a theta-tantalum nitride(11-20) slab (space group P-6m2) (7.3 Å thick layer) was studied in r2SCAN meta-GGA, where its avg. NN distance rNN equals 2.144 angstrom, its slab thickness between the outermost nuclei equals 5.703 angstrom and its smallest interatomic separation equals 2.055 angstrom.
a trigonal Mg2Sb3(11-20) slab (space group P-3m1) (7.2 Å thick layer) was studied in GGA-PBE, where its avg. NN distance rNN equals 2.878 angstrom, its slab thickness between the outermost nuclei equals 4.959 angstrom and its smallest interatomic separation equals 2.823 angstrom.
Within GGA-PBEsol, a rhombohedral Co6Cu(11-20) slab (space group R-3m) (4.9 Å thick layer) is found to have an avg. NN distance rNN of 2.359 angstrom, a slab thickness between the outermost nuclei of 3.654 angstrom and a smallest interatomic separation of 2.332 angstrom.
Within GGA-PBE, a hexagonal Ge2TiZr(11-20) slab (space group P-6m2) (4.0 Å thick layer) is found to have an avg. NN distance rNN of 2.636 angstrom, a slab thickness between the outermost nuclei of 2.697 angstrom and a smallest interatomic separation of 2.608 angstrom.
Within GGA-PBE, the (10-10) surface of NbRu3Al2 (space group P-3m1) (7.5 Å film) is found to have an avg. NN distance rNN of 2.575 angstrom, a slab thickness between the outermost nuclei of 6.045 angstrom and a smallest interatomic separation of 2.550 angstrom.
Within GGA-PBEsol, an orthorhombic La2OS2(010) slab (space group Pnma) (8.1 Å thick layer) is found to have an avg. NN distance rNN of 2.488 angstrom, a slab thickness between the outermost nuclei of 6.450 angstrom and a smallest interatomic separation of 2.175 angstrom.
Within GGA-PBEsol, a monoclinic CoCuNi(100) slab (space group C2/m) (6.1 Å thick layer) is found to have an avg. NN distance rNN of 2.450 angstrom, a slab thickness between the outermost nuclei of 4.091 angstrom and a smallest interatomic separation of 2.450 angstrom.
Within GGA-PBEsol, a rhombohedral CdHgSTe(11-20) slab (space group R3m) (8.7 Å thick layer) is found to have an avg. NN distance rNN of 2.566 angstrom, a slab thickness between the outermost nuclei of 7.582 angstrom and a smallest interatomic separation of 2.483 angstrom.
Within GGA-PBEsol, a (001)-oriented surface of monoclinic CuP2 (copper diphosphide) (space group P21/c) (10.3 Å thick layer) is found to have an avg. NN distance rNN of 2.210 angstrom, a slab thickness between the outermost nuclei of 9.187 angstrom and a smallest interatomic separation of 2.166 angstrom.
a cubic Ba2LiO6Os(110) slab (space group Fm-3m) (5.7 Å thick layer) was studied in GGA-PBEsol, where its avg. NN distance rNN equals 2.029 angstrom, its slab thickness between the outermost nuclei equals 5.127 angstrom and its smallest interatomic separation equals 1.789 angstrom.
A 2D sheet of Bi5SbSe9 was studied in r2SCAN meta-GGA, where its avg. NN distance rNN equals 2.871 angstrom, its distance between the outermost atomic planes equals 6.995 angstrom, its lattice parameter a equals 4.135 angstrom, its b equals 21.51 angstrom and its average distance from Se to its 3 nearest neighbors equals 2.917 angstrom.
Within GGA-PBEsol, the (100) surface of VNbO4 (space group Imm2) (3.9 Å film) is found to have an avg. NN distance rNN of 1.829 angstrom, a slab thickness between the outermost nuclei of 2.395 angstrom and a smallest interatomic separation of 1.798 angstrom.
The (001) surface of rock-salt PbSe (space group Fm-3m) (9.3 Å film) was studied in GGA-PBEsol, where its avg. NN distance rNN equals 2.958 angstrom, its slab thickness between the outermost nuclei equals 5.982 angstrom and its smallest interatomic separation equals 2.925 angstrom.
Within GGA-PBEsol, a beta-molybdenum diboride(11-20) slab (space group R-3m) (7.5 Å thick layer) is found to have an avg. NN distance rNN of 1.895 angstrom, a slab thickness between the outermost nuclei of 6.155 angstrom and a smallest interatomic separation of 1.667 angstrom.
Within GGA-PBEsol, a sheet of InGaS2 is found to have an avg. NN distance rNN of 2.366 angstrom, a distance between the outermost atomic planes of 4.948 angstrom, a lattice parameter a of 3.683 angstrom, a b of 6.416 angstrom, an average distance from Ga to its 4 nearest neighbors of 2.400 angstrom and an average distance from In to its 4 nearest neighbors of 2.545 angstrom.
Within GGA-PBE, a tetragonal HfN2Ti(100) slab (space group P4/nmm) (9.4 Å thick layer) is found to have an avg. NN distance rNN of 2.100 angstrom, a slab thickness between the outermost nuclei of 7.809 angstrom and a smallest interatomic separation of 2.007 angstrom.